## Pt(111)-supported Pd3Rh with an applied strain of −1.5% at 200 °C
VASP (RPBE) results
d-band center relative to the Fermi level: -1.74 eV
minimum exchange energy with the second layer: -0.39 eV
adsorption energy per adsorbed CO: -1.88 eV
νM–CO (atop): 520 cm^-1
C–O stretching frequency of atop CO: 2030 cm^-1